Simulation summary

| Formula | Space group | Theory | Total magnetic moment per atom [μB/atom] |
|---|---|---|---|
| Ba$_3$HfO$_5$ | P4/nmm | r²SCAN | 0.00 |